Simulation summary

According to PBEsol+D3(BJ), a thin (001)-oriented layer of BaSnBi2 (about 9 Å thick (on the ordered crystal's own axes), with As for the outermost Bi) (remark: doubtful: the cells may differ in a second way, such as a distortion that only some of them made, so their differences needn't come from the stated change) has a density of states within about 0.2 eV of the Fermi level of 0.595 states/eV per atom.
According to v2-sregTM, the (101) surface of MoCr8 (I4/mmm) (8.1 Å film) has a work function of 4.2 eV.
At the PBEsol level, a (100) slab of MgMnSi (P4/nmm, tetragonal) (5.7 Å film) shows a net moment of 0.8 μB per atom.
According to HSE12s, a (010) slab of InGaTe3 (Cc, monoclinic) (19.2 Å film) has a calculated smallest direct gap of 1.650 eV.
According to r2SCAN+rVV10, manganese substituting for titanium (Mn(Ti)) in L21 TiCu2Al (1 in 8) (remark: doubtful: it includes the strain energy of another functional's geometry) has a substitution energy of 0.6 eV.
According to HSEsol+SOC, a (110) slab of ZrNiGe half-Heusler (8.2 Å film) has a calculated band gap of 0.3 eV.
At the r2SCAN level, a (010) slab of silver antimony telluride (C2/m, monoclinic) (8.6 Å film) shows an electron affinity of 4.1 eV.
According to PBEsol, Na2NiSnO4 (P2/m, monoclinic) has a largest spin moment on one atom of 1.528 μB.
According to r2SCAN+rVV10, germanium substituting for aluminum (Ge(Al)) (next to 12 Al) in AuAl7 (Fm-3m, cubic) (1 in 56) (remark: doubtful) has a density of states within about 0.4 eV of the Fermi level of 0.330 states/eV per atom.
At the r2SCAN level, sodium substituting for strontium (Na(Sr)) in SrIrGe2 (C2/c, monoclinic) (1 in 8) shows a lattice constant a of 4.516 Å, a lattice constant b of 17.41 Å, a lattice constant c of 4.298 Å, a mean distance from the doped site to its 15 nearest neighbours of 3.357 Å and a change in volume per atom of -0.819 %.
According to PBEsol, Ga substituting for Zn (5-fold site) in Sr3Ag3Zn8 (C2/m) (1 in 16) has a substitution energy of -0.4 eV.
According to HSEsol, a (010) slab of InAlBP3 (Imm2, orthorhombic) (9.2 Å film) has an ionization potential of 5.1 eV.
At the PET-OMat-S (machine-learned potential) level, MnFe2Co4Pd2 (P3m1, trigonal) shows a bulk modulus of 52 GPa.
At the SevenNet-0 (machine-learned potential) level, the (100) surface of Sr2MgZnBi4 (I-4m2) (6.8 Å film) shows a surface energy of 0.4 J/m².
At the PBEsol level, a (100) slab of LaTaGe (P4/nmm, tetragonal) (6.1 Å film) shows a work function of 3.4 eV.
According to TM, TaW7 (R-3m, rhombohedral) has a density of states within about 0.4 eV of the Fermi level of 0.372 states/eV per atom.